Calculated properties

We ran r2SCAN on potassium interstitial in amorphous SrTiO$_3$ (defect charge +1, ensemble average over cells) (remark: a learned potential made the glass) and found that its Bader charge of K (at the transition state of migration) is 0.81 e, its net spin moment (at the transition state of migration) is 0 μB, its distance from K to its nearest atom (at the transition state of migration) is 2.33 Å and its strain energy of the glass (at the transition state of migration) is 1.75 eV.
When one potassium atom on free-standing monolayer 1H-MoSe$_2$ with oxygen in place of one selenium of the upper face (as adsorbed, bottom-side approach) is calculated with r2SCAN+rVV10, the Bader charge of K is 0.89 e and the shortest K-Se distance is 3.19 Å.